First-principles data

When an In atom (bonded to 5 O at 2.06 to 2.21 Å) (the lower in coupling of 2 such) in amorphous In-Zn-O with In:Zn = 5:1 (quenched, defect-free, sample ID 5) is calculated with r²SCAN with semicore states (remark: such values missed their lab check, which had only other elements; a learned potential made the glass), the quadrupole coupling C_Q of ¹¹⁵In is 226 MHz.

We ran LAK on r²SCAN geometries on an In atom (bonded to 6 O at 2.12 to 2.30 Å) in amorphous In-Zn oxide (In:Zn = 1:1) (defect-free, quenched sample 6) (remark: such values missed their lab check, which had only other elements; a learned potential made the glass) and found that its quadrupole coupling C_Q of ¹¹⁵In is -163 MHz.

When an In atom (bonded to 6 O; 3.55 Å from the defect) at an O vacancy holding two H (charge 0; as two H on metals; the missing O was bonded to 2 In and 2 Ga; nearest metals Ga at 2.0 Å, Ga at 2.0 Å, In at 2.6 Å, In at 2.6 Å and Ga at 3.5 Å) in amorphous In-Ga-O with In:Ga = 2:1 is calculated with HSE06 on r²SCAN geometries (remark: such values missed their lab check, which had only other elements; a learned potential made the glass), the quadrupole coupling C_Q of ¹¹⁵In is 390 MHz.

We ran HSE06 on r²SCAN geometries on an In atom (bonded to 6 O; 2.78 Å from the defect) at interstitial H (charge -1; as H on metal; nearest metals Zn at 1.7 Å, Zn at 2.0 Å, In at 2.4 Å, In at 2.8 Å and Ga at 3.6 Å) in a-InGaZnO (In:Ga:Zn = 2:3:1) (remark: such values missed their lab check, which had only other elements; a learned potential made the glass; usually not the lowest form at this charge; includes a lasting rearrangement of the glass) and found that its quadrupole coupling C_Q of ¹¹⁵In is 266 MHz.

We ran r²SCAN on an In atom (neighbours O at 2.03, 2.04, 2.06 and 2.11 Å; nearest metal In at 3.24 Å; 2.44 Å from the defect) at an O vacancy (charge +2; the missing O was bonded to 1 In and 2 Ga; nearest metals In at 2.4 Å, Ga at 2.9 Å, In at 3.3 Å, Ga at 3.4 Å and Ga at 3.5 Å) in amorphous In-Ga-O with In:Ga = 1:1 (remark: such values missed their lab check, which had only other elements; a learned potential made the glass; includes a lasting rearrangement of the glass) and found that its quadrupole coupling C_Q of ¹¹⁵In is -293 MHz and its field-gradient asymmetry η is 0.32.

We ran LAK on r²SCAN geometries on an In atom (bonded to 5 O; 3.57 Å from the defect) at an O vacancy holding one H (charge +1; as H on metal; the missing O was bonded to 2 In and 2 Zn; nearest metals Zn at 2.0 Å, In at 2.1 Å, Zn at 2.1 Å, In at 2.5 Å and Zn at 2.9 Å) in amorphous In-Zn-O with In:Zn = 1:2 (remark: such values missed their lab check, which had only other elements; a learned potential made the glass) and found that its quadrupole coupling C_Q of ¹¹⁵In is -185 MHz.

When an In atom (bonded to 5 O at 2.03 to 2.20 Å) in a-In<sub>2</sub>O<sub>3</sub> (quenched, defect-free, sample ID 7) is calculated with r²SCAN with semicore states (remark: such values missed their lab check, which had only other elements; a learned potential made the glass), the quadrupole coupling C_Q of ¹¹⁵In is 291 MHz.

We ran LAK on r²SCAN geometries on an In atom (bonded to 5 O; 3.43 Å from the defect) at an O vacancy holding two H (charge +2; as one H on metal and a hydroxyl; the missing O was bonded to 2 In and 1 Ga; nearest metals Ga at 1.8 Å, In at 2.0 Å, In at 2.3 Å, In at 3.2 Å and In at 3.5 Å) in a-InGaZnO (In:Ga:Zn = 10:1:1) (remark: such values missed their lab check, which had only other elements; a learned potential made the glass) and found that its quadrupole coupling C_Q of ¹¹⁵In is -140 MHz.